PBE run on triclinic GeSi in P1 finished: mixing energy relative to Ge and Si in the R-3 structure = 29.62 meV per atom